orthorhombic hafnium zirconium titanium nitride HfZrTi2N4 [Cmmm] by PET-OMAD-S (machine-learned potential) → average volume per atom 10.5 Å3/atom
hexagonal zirconium tantalum carbide Zr2TaC [P63/mmc] by DFT-PBEsol → average volume per atom 16.8 Å3/atom